Calculations on Ce3GaN [Pm-3m] with GGA-PBEsol yield an elastic stiffness constant C44 of 38.40 GPa, a maximum spin magnetic moment on a single atom of 0.445 μB, a Poisson's ratio (Voigt–Reuss–Hill average) of 0.249, a polycrystalline longitudinal elastic wave velocity v_l of 4.361 km s⁻¹, a v_t (polycrystal) of 2.522 km s⁻¹ and a Debye temperature from elastic constants of 299.2 K.
Calculations on Nb2AlSiGe [Imm2] with PET-OMat-S (machine-learned potential) yield a lowest zone-centre optic mode frequency (negative when imaginary) of 71.65 cm⁻¹.
With GGA-PBEsol, we obtain for ScHfO [P4/nmm] a lowest zone-centre optic mode frequency (negative when imaginary) of 108.6 cm⁻¹, an ab-plane electron-phonon resistivity at 300 K of 53.42 μΩ-cm, a phonon-limited resistivity along the c axis at 300 K of 36.55 μΩ-cm, an electron-phonon coupling strength λ of 0.637 and a mean free path of electrons at 300 K of 3.239 nm.
Calculations on Nb2CSb MAX phase [P6_3/mmc] with OFR2 yield an electronic density of states near the Fermi level (within about 0.2 eV) of 0.536 states/eV per atom.